DFT results

## monoclinic HfO₂ [P2₁/c, no. 14], substitutional P impurity at the O site (PO), at the O site with 4 Hf neighbors (average distance 2.20 Å), spin moment 0 μB in the +3 charge state and 1 μB in the +2 charge state, with the +2 charge state in a metastable structure
HISS results
remark: it has rearranged away from the named sites; one charge is never the lowest (negative U); the host also self-traps holes; such values missed their lab check
emission FWHM at 0 K for hole capture in charge state +2: 0.53 eV